We ran r2SCAN on Al3Sc2Zn (P63/mmc) and found that its worst-axis resistivity scaling figure of merit ρ_0 × λ is 14.9 ×10⁻¹⁶ Ω m² and its spin polarization of the current is -7 %.
We ran r2SCAN on Ca2Cu7Zn (P-4m2) and found that its DOS(E_F) is 0.38 per eV per atom.
When MnS6TiZr2 (R3) is calculated with r2SCAN, the partial DOS of Mn 3d states at E_F per eV and Mn atom is 0.099, the partial DOS of Zr 4d states at E_F per eV and Zr atom is 0.22, the partial DOS of Ti 3d states at E_F per eV and Ti atom is 1.05 and the partial DOS of S 3p states at E_F per eV and S atom is 0.037.
When YCo9Al2 (P4/mbm) is calculated with r2SCAN, the Y atomic magnetic moment μ(Y) is -0.24 μB and the Al atomic magnetic moment μ(Al) is -0.06 μB.
When Ta12Cr (R-3m) is calculated with r2SCAN, the Fermi-level DOS including spin-orbit effects is 0.63 per eV per atom and the cohesive energy including spin-orbit coupling is 7.12 eV per atom.
When WPd6Pt2 (C2/m) is calculated with r2SCAN, the 11 component of the elastic stiffness tensor in Voigt notation is 288 GPa, the 12 component of the elastic stiffness tensor in Voigt notation is 183 GPa, the 13 component of the elastic stiffness tensor in Voigt notation is 179 GPa, the 22 component of the elastic stiffness tensor in Voigt notation is 303 GPa, the 23 component of the elastic stiffness tensor in Voigt notation is 198 GPa and the 33 component of the elastic stiffness tensor in Voigt notation is 294 GPa.
We ran r2SCAN on Cu9Sn4Sr (I4/mcm) and found that its shortest Cu–Cu bond length is 2.53 Å, its first-neighbor distance r(Cu–Sn) is 2.60 Å and its first-neighbor distance r(Sr–Sn) is 3.51 Å.
When Al3La2Sn3 (Pmmm) is calculated with r2SCAN, the lightness (L*) is 87, the a* value is 1, the b* coordinate in CIELAB colour space is 3 and the chroma (C*_ab) is 3.
When MgGa4 (I4/mmm) is calculated with r2SCAN, the shortest Ga–Ga bond length is 2.41 Å and the first-neighbor distance r(Mg–Ga) is 3.19 Å.
When CuLi5O11P3 (P-1) is calculated with r2SCAN+U, the magnetic moment is 0.05 μB per atom.
When Cl9Cs3HgMg2 (P-3m1) is calculated with r2SCAN+rVV10, the effective mass of electrons in the (001) plane is 0.38 mₑ and the electron effective mass along [001] is 0.51 mₑ.
When Ca2Ir2In3 (C2/m) is calculated with r2SCAN, the enthalpy of formation is -0.53 eV per atom.